Simulation summary

- short-circuited Rh/o-Hf0.5Zr0.5O2/Rh heterostructure (polar Pca2_1 phase, all layers (001)-oriented), film thickness 8 cation planes, chemically ordered alloy, face-centered cubic rhodium strained in-plane to match the film, atomically sharp interfaces, single-domain state, P measured from cubic fluorite: r2SCAN+rVV10 (remark: this method missed its lab check; the electrode is strained by up to 6.2%; an electrode reconstructed; includes any change in the interface's bonding) ferroelectric modulation of the electron barrier height (polarisation away from minus towards the electrode) -0.39 eV, change in electron barrier height on polarisation reversal (away from the electrode minus towards it, rescaled to a thick film) -0.35 eV, effective screening length λ_eff -0.028 Å
- SiMe3(NMe2) adsorbed on Si(100)-(2×1), with one H on each dimer atom, adsorbed without dissociation, 0.85/nm²: RPA+rSE@PBEsol//r2SCAN+rVV10 (remark: not checked against measurements) E_ads (negative for stable adsorption) -0.43 eV
- m-HfO2, Ti interstitial defect, charge state +1, total spin 1/2, approximate point group Ci (-1): HSE06 net spin magnetization summed over all Hf sites 0.10 electrons, net spin magnetization summed over all O sites 0.20 electrons, net spin magnetization summed over all Ti sites 0.70 electrons
- amorphous InGaZnO4 (cooled at 3 K/ps), In atom (neighbours O at 2.05, 2.09, 2.12, 2.18 and 2.19 Å; nearest metal In at 3.08 Å; 2.38 Å from the defect) at an O vacancy (charge +2; the missing O was bonded to 2 In, 1 Ga and 1 Zn; nearest metals In at 2.4 Å, In at 2.5 Å, Zn at 2.5 Å, Ga at 2.9 Å and Ga at 3.4 Å): HSE06 ΔSCF on r2SCAN geometries (remark: not checked against measurements; a learned potential made the glass; without the cell's charged background, about 0.2 eV higher per unit of positive charge) In 3d core-level binding energy shift relative to the In average in the defect-free film 0.43 eV
- alpha-quartz SiO2 (space group P3221), vacancy of Si next to interstitial H, charge -2, spin 1/2, about C1 symmetry, nucleus: O with 1 H at 1.40 Å and 1 Si at 1.55 Å, 2.77 Å from the atom with the most spin: HSE06 PAW-sphere p spin population of the atom 0.015 electrons
- hydroxylated wurtzite ZnO(0001), with 5.6 bridging OH per nm², reaction O-H* + HfCl4 → O-HfCl3* + HCl (first ligand exchange), 1.08 nm² cell: RPBE//r2SCAN+rVV10 (remark: not checked against measurements; the polar slab has an unscreened field) energy of the separated products relative to the separated reactants -0.82 eV, E(separated products, best site found) − E(separated reactants) -1.36 eV
- platinum silicide PtSi (space group Pnma, #62), randomly placed Si atoms on Pt sites, concentration 24% on the platinum sublattice, 12.0 per 100 sites overall: PBEsol (remark: the perfect host distorts too; the lattice partly rebuilt itself on relaxing; a cell changed shape, which a film might not allow; not fully relaxed) d_min(Pt–Pt) 2.69 Å, closest Pt···Si contact 2.32 Å, d_min(Si–Si) 2.29 Å
- surface reaction cyclo[CH(O)CHCHCHCH](ads) → cyclo[CCH(O)CHCHCH](ads) + H(ads) on Ru(10-15): RPBE//rev-vdW-DF2 (remark: not checked against measurements) surface reaction energy ΔE, each adsorbate in its own cell 0.40 eV
- the aqueous cleavage of the Si-O bond of Si(OH)2-O in the ring Si(OH)2O(SiH2O) (a cluster model of strained SiO2) by H3PO4, 3 further explicit waters, etchant at 1 mol/L, associative path: LC-ωPBE-D3(BJ)/SMD//B3LYP-D4 (remark: this method missed its lab check) free energy of the pre-reaction complex with respect to the isolated reactants at 25 °C 19.0 kJ mol⁻¹, G(TS1) − G(separated reactants) for Si–O formation at 25 °C 25.3 kJ mol⁻¹, free energy of intermediate 1 (adduct) at 25 °C with respect to the separated reactants -6.6 kJ mol⁻¹, free energy of intermediate 2 (an adduct) with respect to the isolated reactants at 25 °C 14.0 kJ mol⁻¹, G(TS3) − G(separated reactants) at 25 °C for Si–O bond breaking with 2 H transfers 19.3 kJ mol⁻¹, ΔG(separated reactants → product complex) at 25 °C -85.2 kJ mol⁻¹
- amorphous Al2O3 with 7.2 OH/nm², MoOF4 adsorbed on a full inhibitor layer of aniline (bound by aniline + OH* → C6H6N* + H2O; 4.5 per nm²), less one molecule per cell,, slab cell with a surface area of 1.11 nm²: transition-state theory on optB88-vdW//r2SCAN+rVV10 (remark: not checked against measurements; one patch of a glass that a learned potential made; the adsorbed precursor has a lower state, perhaps behind a barrier; the slab has a lower form; with estimated vibrations) Arrhenius activation energy of molecular desorption at 400 °C 1.13 eV, log10[k_des,mol (s⁻¹)] at 250 °C 7.1, log10[k_des,mol (s⁻¹)] at 400 °C 9.6, log10[k_des,mol (s⁻¹)] at 550 °C 11.1
- the aqueous oxidation of the Si-Si bond of Si(OH)3-SiH3 (a cluster model of silicon) by HO2⁻, 1 further explicit water, etchant at 1 mol/L, multistep oxidation: ωB97M-V/SMD//B3LYP-D4 (remark: this method missed its lab check; with so few waters the separated reactants lie too high, so the etchant seems too reactive) free energy of the pre-reaction complex with respect to the isolated reactants at 25 °C -13.6 kJ mol⁻¹, G(TS1) − G(separated reactants) for Si–O formation at 25 °C 5.3 kJ mol⁻¹, G_rel of the intermediate (adduct, 25 °C, separated reactants as reference) -9.9 kJ mol⁻¹, second transition-state free energy at 25 °C for silicon–oxygen bond formation with hydrogen transfer and cleavage of the Si–Si and O–O bonds, referenced to infinitely separated reactants 15.1 kJ mol⁻¹, ΔG(separated reactants → product complex) at 25 °C -557.1 kJ mol⁻¹
- beta-N4Si3 (space group P6_3/m, #176), substitutional Rh on the Si site, total spin moment of 1 μB in the 0 charge state and 2 μB in the -1 charge state: r2SCAN (remark: such barriers missed their lab check, and real ones can be far lower) ΔEb for h⁺ capture (Marcus), initial charge state -1 0.42 eV